Ca$_3$BN$_3$ in P4/mmm, #123, substitutional Fe on the Ca site ($\mathrm{Fe_{Ca}}$), Wyckoff position 1a (0, 0, 0) by DFT-HSE06 => charge-state transition level (+1/0) referenced to the VBM 0.47 eV, charge-state transition level (+1/0) under the CBM 0.85 eV
α-magnesium pyrovanadate, native vanadium interstitial by DFT-HSE06 => charge-state transition level (+1/0) referenced to the VBM 3.13 eV, charge-state transition level (+1/0) under the CBM 1.65 eV, charge-state transition level (0/-1) referenced to the VBM 3.52 eV, charge-state transition level (0/-1) under the CBM 1.26 eV
hexagonal rubidium antimonide in P6$_3$/mmc, #194, substitutional Te on the Sb site ($\mathrm{Te_{Sb}}$) by r²SCAN+rVV10 with HSE06 band edges => charge-state transition level (+1/0) referenced to the VBM 0.63 eV, charge-state transition level (+1/0) under the CBM 0.02 eV
lanthanum oxyselenide (La$_2$O$_2$Se) in P$\bar{3}$m1, #164, substitutional Tm on the La site ($\mathrm{Tm_{La}}$) by DFT-HSE06 (remark: further charges may be stable; 4f levels left out) => charge-state transition level (0/-1) referenced to the VBM 3.21 eV, charge-state transition level (0/-1) under the CBM 0.17 eV
SrGa2Ge2O8 in P21/c, Sr vacancy by DD-RSH-CAM => charge-state transition level (+2/+1) referenced to the VBM 2.19 eV, charge-state transition level (+2/+1) under the CBM 5.41 eV, charge-state transition level (-1/-2) referenced to the VBM 3.49 eV, charge-state transition level (-1/-2) under the CBM 4.11 eV
yttrium copper sulfide (YCuS$_2$) in Pnma, #62, Y-on-Cu antisite defect ($\mathrm{Y_{Cu}}$) by DFT-HSE06 => charge-state transition level (+2/+1) referenced to the VBM 1.94 eV, charge-state transition level (+2/+1) under the CBM 0.72 eV, charge-state transition level (+1/0) referenced to the VBM 2.35 eV, charge-state transition level (+1/0) under the CBM 0.32 eV, charge-state transition level (0/-1) referenced to the VBM 2.47 eV, charge-state transition level (0/-1) under the CBM 0.20 eV
Zn2SnSe4 in I-4, Sn vacancy by DFT-HSE06 (remark: further charges may be stable) => charge-state transition level (-1/-2) referenced to the VBM 1.67 eV, charge-state transition level (-1/-2) under the CBM 0.10 eV
Cu2HgGeSeS3 in Cm, Mg on Cu's site by r²SCAN with HSE06 band edges (remark: further charges may be stable) => charge-state transition level (+1/0) referenced to the VBM 0.94 eV, charge-state transition level (+1/0) under the CBM 0.01 eV
Sr2ZnPdO5 in Cmc21, Li on Zn's site by r²SCAN with HSE06 band edges (remark: further charges may be stable) => charge-state transition level (+1/-1) referenced to the VBM 0.66 eV, charge-state transition level (+1/-1) under the CBM 1.26 eV
yttrium tungsten boride (YWB$_4$) in Pbam, #55, H interstitial defect ($\mathrm{H_{i}}$) by r²SCAN with HSE06 band edges => charge-state transition level (+1/0) referenced to the VBM 0.42 eV, charge-state transition level (+1/0) under the CBM 0.01 eV
monoclinic zinc tungstate, native O interstitial ($\mathrm{O_{i}}$) by r²SCAN with HSE06 band edges (remark: further charges may be stable) => charge-state transition level (+1/0) referenced to the VBM 1.40 eV, charge-state transition level (+1/0) under the CBM 2.99 eV, charge-state transition level (0/-2) referenced to the VBM 3.19 eV, charge-state transition level (0/-2) under the CBM 1.19 eV
CaTe$_3$O$_8$ in C2/c, #15, substitutional N on the O site ($\mathrm{N_{O}}$), Wyckoff position 8f (0.1, 0.09, 0.41) by DFT-HSE06 => charge-state transition level (+3/+2) referenced to the VBM 0.72 eV, charge-state transition level (+3/+2) under the CBM 2.98 eV, charge-state transition level (0/-1) referenced to the VBM 1.24 eV, charge-state transition level (0/-1) under the CBM 2.46 eV
barium bismuth oxide (BaBi$_2$O$_6$) in P$\bar{3}$1m, #162, substitutional K on the Ba site ($\mathrm{K_{Ba}}$) by r²SCAN with HSE06 band edges => charge-state transition level (+1/0) referenced to the VBM 0.78 eV, charge-state transition level (+1/0) under the CBM 2.04 eV, charge-state transition level (0/-1) referenced to the VBM 0.94 eV, charge-state transition level (0/-1) under the CBM 1.87 eV
mullite-type Bi$_2$Al$_4$O$_9$, native Al interstitial ($\mathrm{Al_{i}}$) by r²SCAN with HSE06 band edges (remark: further charges may be stable) => charge-state transition level (+3/+2) referenced to the VBM 2.74 eV, charge-state transition level (+3/+2) under the CBM 1.36 eV, charge-state transition level (+2/+1) referenced to the VBM 2.85 eV, charge-state transition level (+2/+1) under the CBM 1.25 eV
SrLaAgSe$_2$S in Cmcm, #63, substitutional N on the Se site ($\mathrm{N_{Se}}$) by r²SCAN+rVV10 with HSE06 band edges (remark: further charges may be stable) => charge-state transition level (0/-1) referenced to the VBM 0.59 eV, charge-state transition level (0/-1) under the CBM 1.72 eV
CaFe2O4-type strontium yttrium oxide, vacancy on the O sublattice ($\mathrm{V_{O}}$), Wyckoff 4c, x = 0.49, y = 0.25, z = 0.28 by DFT-HSE06 (remark: further charges may be stable) => charge-state transition level (+2/+1) referenced to the VBM 3.03 eV, charge-state transition level (+2/+1) under the CBM 2.31 eV, charge-state transition level (+1/0) referenced to the VBM 4.24 eV, charge-state transition level (+1/0) under the CBM 1.10 eV
lanthanum zirconium oxide (La$_4$Zr$_3$O$_{12}$) in P1, #1, native O interstitial ($\mathrm{O_{i}}$) by DFT-HSE06 (remark: further charges may be stable) => charge-state transition level (0/-2) referenced to the VBM 1.54 eV, charge-state transition level (0/-2) under the CBM 3.93 eV
thortveitite-type lutetium pyrosilicate, substitutional Cl on the O site ($\mathrm{Cl_{O}}$), on the 8j site with fractional coordinates 0.24, 0.15, 0.22 by DD-RSH-CAM => charge-state transition level (+1/-1) referenced to the VBM 6.51 eV, charge-state transition level (+1/-1) under the CBM 2.03 eV
KBePO4 in Pna21, C on O's site, site 4a at 0.01 0.59 0.01 by DD-RSH-CAM => charge-state transition level (-1/-2) referenced to the VBM 8.38 eV, charge-state transition level (-1/-2) under the CBM 1.75 eV
HfO2 in Pca21, Al on Hf's site next to Ta on Hf's site by DFT-HSE06 (remark: some electrons of Al_Hf–Ta_Hf(-4) may be the host's own; Al_Hf–Ta_Hf(-4) may not be converged; some electrons of Al_Hf–Ta_Hf(-5) may be the host's own; Al_Hf–Ta_Hf(-5) may not be converged) => charge-state transition level (-4/-5) referenced to the VBM 5.66 eV, charge-state transition level (-4/-5) under the CBM 0.42 eV
sodium mercury phosphide (Na$_4$HgP$_2$) in R$\bar{3}$m, #166, native Hg interstitial ($\mathrm{Hg_{i}}$) by r²SCAN+rVV10 with HSE06 band edges => charge-state transition level (+2/0) referenced to the VBM 0.22 eV, charge-state transition level (+2/0) under the CBM 1.37 eV
Hg2P2O7·2H2O in P-1, Ag on Hg's site, site 2i at 0.19 0.23 0.02 by r²SCAN with HSE06 band edges => charge-state transition level (+1/0) referenced to the VBM 0.69 eV, charge-state transition level (+1/0) under the CBM 3.08 eV, charge-state transition level (0/-1) referenced to the VBM 1.93 eV, charge-state transition level (0/-1) under the CBM 1.84 eV
cadmium beryllium selenide (CdBeSe$_2$) in Pna2$_1$, #33, substitutional Li on the Cd site ($\mathrm{Li_{Cd}}$) by DFT-HSE06 (remark: further charges may be stable) => charge-state transition level (0/-1) referenced to the VBM 0.10 eV, charge-state transition level (0/-1) under the CBM 2.72 eV
wurtzite beryllium selenide, H interstitial defect ($\mathrm{H_{i}}$) by r²SCAN with HSE06 band edges => charge-state transition level (+1/-1) referenced to the VBM 1.46 eV, charge-state transition level (+1/-1) under the CBM 2.66 eV
Nb2O2(Se2O5)(SeO3)2 in Pc, Mo on Nb's site, site 2a at 0 0.0 0 by r²SCAN with HSE06 band edges => charge-state transition level (0/-1) referenced to the VBM 2.87 eV, charge-state transition level (0/-1) under the CBM 0.85 eV, charge-state transition level (-1/-2) referenced to the VBM 3.06 eV, charge-state transition level (-1/-2) under the CBM 0.66 eV
silver zinc phosphate (AgZnPO$_4$) in P2$_1$, #4, substitutional C on the O site ($\mathrm{C_{O}}$), Wyckoff position 2a (0.33, 0.47, 0.16) by r²SCAN with HSE06 band edges => charge-state transition level (-1/-2) referenced to the VBM 3.29 eV, charge-state transition level (-1/-2) under the CBM 0.61 eV
La2Zn2O5 in Pnma, La on Zn's site, site 4c at 0.04 0.25 0.95 by DFT-HSE06 => charge-state transition level (+1/0) referenced to the VBM 3.00 eV, charge-state transition level (+1/0) under the CBM 0.39 eV
cubic BAs in F-43m, Si on As's site next to interstitial H by DFT-r2SCAN => charge-state transition level (0/-2) referenced to the VBM 1.51 eV
chalcopyrite lithium aluminum telluride, Al-on-Li antisite defect ($\mathrm{Al_{Li}}$) by DFT-HSE06 (remark: further charges may be stable) => charge-state transition level (+2/0) referenced to the VBM 1.73 eV, charge-state transition level (+2/0) under the CBM 1.35 eV, charge-state transition level (0/-2) referenced to the VBM 2.98 eV, charge-state transition level (0/-2) under the CBM 0.10 eV
lutetium tungsten oxide (Lu$_6$WO$_{12}$) in R$\bar{3}$, #148, substitutional F on the O site ($\mathrm{F_{O}}$), Wyckoff position 18f (0.03, 0.22, 0.4) by r²SCAN with HSE06 band edges => charge-state transition level (+1/0) referenced to the VBM 3.52 eV, charge-state transition level (+1/0) under the CBM 0.80 eV
NaBaP$_3$O$_9$ in P2$_1$2$_1$2$_1$, #19, native Na interstitial ($\mathrm{Na_{i}}$) by DFT-HSE06 (remark: further charges may be stable) => charge-state transition level (+1/0) referenced to the VBM 6.15 eV, charge-state transition level (+1/0) under the CBM 1.31 eV
zirconium disulfide (ZrS$_2$) in R$\bar{3}$m, #166, substitutional Al on the Zr site ($\mathrm{Al_{Zr}}$) by r²SCAN+rVV10 with HSE06 band edges (remark: further charges may be stable) => charge-state transition level (+1/-1) referenced to the VBM 0.29 eV, charge-state transition level (+1/-1) under the CBM 1.34 eV